| Crystal | Case | Functional | Remark | ΔE_r (each adsorbed species calculated separately) [eV] |
|---|---|---|---|---|
| reaction Ru(Me-amd)* + O* → Ru(CH3NC(CH2)NCH3)* + OH* on Ru(10-11) | Me-amd: N,N'-dimethylacetamidinate | rev-vdW-DF2 | this method puts whole depositions too far uphill | 0.25 |